Simulation summary

YbZnPb(101̄0) surface (space group P6₃mc), 12.2 Å slab / r²SCAN (remark: doubtful) / D(E) averaged from about 0.2 eV below to about 0.2 eV above E_F 2.472 states/eV per atom
Pd₅Ag₃(110) surface (space group Fmmm), 6.8 Å slab / r²SCAN / average nearest-neighbour interatomic distance 2.746 Å / distance between the top and bottom atomic planes of the slab 4.722 Å / shortest interatomic distance 2.721 Å
Tl₂HfSe₃ (space group P2₁/m) / HSE / calculated direct gap E_g,dir 1.330 eV
Ta₂CN (space group Cmc2₁), B on the N site, site fraction 1/8 / GGA-PBEsol / substitutional energy 3.7 eV
KAuS₃ (space group C2/c) / AM05 / m_e* 0.81 mₑ
Ti₃GeN (space group Cmcm), neutral vacancy on the Ti sublattice (14-fold site), pure-element reservoirs, 30-atom supercell / MACE-MPA-0 (machine-learned potential) / E_form 3.0 eV
ZrPd₂Sb(101̄0) surface (space group P6₃/mmc), 7.7 Å slab / BEEF-vdW / E_vac − E_F 4.1 eV
CsZnAs(112̄0) surface (space group P6̄m2), 10.6 Å slab / HSE / calculated direct gap E_g,dir 1.707 eV